Calculated properties

Q: What does r2SCAN+U give for rhombohedral NaUO3 (#161)?
A: The formation energy is -3.11 eV/atom.
Experiment gives NaUO3 (Pnma) a formation enthalpy of -1497.6 kJ/mol (298.15 K, solution calorimetry).

Q: What does r2SCAN give for Ti2Sn (Cmcm)?
A: The formation energy is -0.36 eV/atom.